DFT results

Calculations on V-doped 3C-SiC (F-43m) with 6.25% of the Si sites substituted (3.0×10²¹ cm⁻³) (ordered doping, neutral -42m-symmetry centers, lattice parameters constrained to undoped r2SCAN values, excluding spin-orbit coupling) with HSE06 on r2SCAN geometries (remark: not checked against measurements; another form is close in energy, and other methods may prefer it) yield an average energy above E$_V$ of the second-lowest majority-spin V d-derived level in the CB of 4.68 eV, a bottom of the second-lowest majority-spin vanadium d level in the conduction band above the valence band edge of 4.45 eV, an E$_{top}$ of the second-lowest majority-spin V d conduction-band level − E$_{VBM}$ of 5.05 eV, an occupation of the second-lowest majority-spin V d level in the CB of 0.0 % and a V site projection of the second-lowest spin-majority V d-derived conduction-band state of 45 %.